crystal	space group	system	functional	remark	result
Cu$_2$ZnSiTe$_2$S$_2$	C2, no. 5	(100) face	the study of adsorption in HSE06+D4 (starting from r²SCAN's structures)	at this coverage	energy of adsorption of hydrogen from D4-corrected HSE06 0.97 eV
GaHf$_3$N$_2$	P6$_3$/mmc, no. 194	(0001) face	the study of adsorption in HSE06+D4 (starting from r²SCAN's structures)	-	energy of adsorption of hydrogen from D4-corrected HSE06 -1.56 eV; energy of adsorption of nitrogen from D4-corrected HSE06 -3.47 eV; E$_{ads}$(H) − E$_{ads}$(N) (HSE06+D4) 1.91 eV